Crystal, System, Theory, Remark, per-cell infrared absorption intensity for light polarized normal to the surface [km/mol]
α-cristobalite SiO2(101) surface with 4.9 single silanol groups per nm², "band of the bend of OH bonded to Hf and Si (one mode per cell) at the reacting site before the step O-HfCl3* + H2S → O-HfCl2(SH)* + HCl (earlier: HfCl4 binds at O-H and loses Cl as HCl), cell covering 1.6 square nanometres", GGA-PBEsol, not checked against measurements, 78
(0001) surface of β-Si3N4 bearing 6.0 NH2 and 6.0 NH per square nanometer, "band of the antisymmetric N-C stretch of CH3 bonded to N (mixed with the skeletal bend at Si bonded to two C and two N; one mode per cell) at the reacting site after the step N-H* + SiMe2(NMe2)2 → N-SiMe2(NMe2)* + HNMe2, cell covering 1.5 square nanometres", r²SCAN+rVV10, not checked against measurements; the product may have lower forms, 3.9
"hydroxylated m-HfO2(-111) surface (OH coverage: 2.3 nm⁻² terminal, 2.3 nm⁻² bridging)", "band of the skeletal bend at Mo bonded to five C and O (mixed with the skeletal bend at O bonded to C and Hf; the highest in wavenumber of 3 such; one mode per cell) at the reacting site after the step Mo(CO)6 → Mo(CO)5* + CO, cell covering 1.3 square nanometres", GGA-PBEsol, not checked against measurements; the product may have lower forms, 36
bare Ge(001)-2×1, "band of the rock of SiH3 bonded to Si (2 modes per cell) at the reacting site after the step Si2H6(g) → Si2H5* + H* (at neighbouring atoms of two dimers in one row (bare Ge and bare Ge)), cell covering 2.6 square nanometres", rev-vdW-DF2, not checked against measurements; the product may have lower forms, 5.3